Computed values

* rutile GeO2 [P42/mnm], B on O's site: r2SCAN with HSE06 band edges (remark: an unsure finite-size correction) zero-phonon transition energy for electron capture by the q = +5 defect 1.97 eV, relaxation energy for electron capture in charge state +5 1.01 eV, mean phonon energy E$_{ph}$ for capture of an electron by the +5 charge state 47 meV, HR factor S, lower limit (e⁻ capture, charge state +5) 21.3, classical NMP barrier (e⁻ capture, initial charge state +5) 0.23 eV, spectral width of the emission at room temperature (e⁻ capture, initial q = +5) 0.60 eV
* orthorhombic Sb$_{2}$Se$_{3}$ [Pnma], Si interstitial defect: r2SCAN+rVV10 with HSE06 band edges (remark: a lower state may be missing) zero-phonon transition energy for electron capture by the q = +4 defect 0.71 eV, relaxation energy for electron capture in charge state +4 0.23 eV, mean phonon energy E$_{ph}$ for capture of an electron by the +4 charge state 12 meV, HR factor S, lower limit (e⁻ capture, charge state +4) 19.0, classical NMP barrier (e⁻ capture, initial charge state +4) 0.26 eV, spectral width of the emission at room temperature (e⁻ capture, initial q = +4) 0.26 eV
* ceria (CeO2) [Fm-3m], Ca on Ce's site: r2SCAN with HSE06 band edges zero-phonon transition energy for electron capture by the q = +1 defect 2.54 eV, relaxation energy for electron capture in charge state +1 0.75 eV, mean phonon energy E$_{ph}$ for capture of an electron by the +1 charge state 86 meV, HR factor S, lower limit (e⁻ capture, charge state +1) 8.7, classical NMP barrier (e⁻ capture, initial charge state +1) 1.06 eV, spectral width of the emission at room temperature (e⁻ capture, initial q = +1) 0.62 eV
* Zn$_{4}$SeS$_{3}$ [P-43m], W interstitial defect, alloy with ordered site occupancies: r2SCAN with HSE06 band edges (remark: a lower state may be missing) zero-phonon line (ZPL) for hole capture at q = +1 1.70 eV, reorganization energy for hole capture by the q = +1 defect 0.31 eV, average phonon energy ⟨ħω⟩ for hole trapping at a defect of charge +1 26 meV, HR factor S, lower limit (h⁺ capture, charge state +1) 11.9, crossing-point barrier for nonradiative multiphonon hole capture by the center in charge state +1 1.53 eV, emission FWHM at room temperature for hole capture in charge state +1 0.31 eV
* c-BN, B-site Sc: DD-RSH-CAM zero-phonon transition energy for electron capture by the q = +1 defect 6.33 eV, relaxation energy for electron capture in charge state +1 0.73 eV, mean phonon energy E$_{ph}$ for capture of an electron by the +1 charge state 123 meV, HR factor S, lower limit (e⁻ capture, charge state +1) 5.9, classical NMP barrier (e⁻ capture, initial charge state +1) 10.74 eV, vertical emission energy for radiative electron capture by the +1 state 5.60 eV
* wurtzite CdSe [P6$_{3}$mc], Cd-site Ir: HSE06 zero-phonon transition energy for electron capture by the q = +1 defect 0.91 eV, relaxation energy for electron capture in charge state +1 0.32 eV, mean phonon energy E$_{ph}$ for capture of an electron by the +1 charge state 20 meV, HR factor S, lower limit (e⁻ capture, charge state +1) 15.6, classical NMP barrier (e⁻ capture, initial charge state +1) 0.28 eV, vertical emission energy for radiative electron capture by the +1 state 0.60 eV
* inverse spinel Zn$_{2}$SnO$_{4}$ [P4$_{1}$22], O-site As, 8d site, nearest neighbors 3 Zn + 1 Sn, mean bond length 2.04 Å: HSE06 (remark: a lower state may be missing; not checked against measurements) zero-phonon line (ZPL) for hole capture at q = -1 2.91 eV, reorganization energy for hole capture by the q = -1 defect 0.78 eV, average phonon energy ⟨ħω⟩ for hole trapping at a defect of charge -1 54 meV, HR factor S, lower limit (h⁺ capture, charge state -1) 14.5, crossing-point barrier for nonradiative multiphonon hole capture by the center in charge state -1 1.47 eV, PL peak position for radiative hole capture by the -1 charge state 2.13 eV
* 2H-MoSe2 [P63/mmc], Bi on Mo's site: r2SCAN+rVV10 with HSE06 band edges (remark: not converged with the cell's size; this method missed its lab check on levels) zero-phonon transition energy for electron capture by the q = 0 defect 0.89 eV, relaxation energy for electron capture in charge state 0 0.03 eV, spectral width of the emission at room temperature (e⁻ capture, initial q = 0) 0.09 eV